hybrid DFT (HSE06) run on La4Ni4As2SbP [Imm2] finished: DOS near E_F (about ±0.4 eV) = 0.276 states/eV per atom
DFT-PBEsol run on CrRh₂Sn intermetallic [I4/mmm], uniaxially strained by -2% along [110] finished: DOS near E_F (about ±0.4 eV) = 0.544 states/eV per atom, largest normal-mode wavenumber at the simulation cell's Brillouin-zone center = 264.8 cm^-1, largest atomic spin magnetic moment = 2.634 μ_B, strain energy = 4.812 meV per atom, axial stress under uniaxial loading (tensile positive) = -5.565 GPa